Calculated properties

At the r²SCAN level, Sc1 Se2 Y1 (R3m) shows a formation energy of -1.93 eV per atom.